Computed values

Q: What does DFT-HSE06 give for CuLiMgS2 (Pccm)?
A: The calculated least direct gap is 3.44 eV and the calculated band gap with spin-orbit coupling is 3.18 eV.

Q: What does DFT-r2SCAN give for BaFe2AsP (I4mm)?
A: The plasma frequency is 1.05 eV, the rms Fermi velocity is 2.87 ×10⁵ m/s, the resistivity times mean free path is 133 ×10⁻¹⁶ Ω m², the lowest plasma frequency is 1.04 eV, the highest plasma frequency is 1.07 eV and the resistivity times mean free path along best axis is 124 ×10⁻¹⁶ Ω m².